Computed values

- Co21NiPt2 (Immm), at 1.5 GPa: GGA-PBEsol total magnetic moment per atom 1.48 μ_B/atom
- rhombohedral Cl6In2KTi (No. 146), uniaxially strained by -1% along [1-100]: HSE total magnetic moment per atom 0.10 μ_B/atom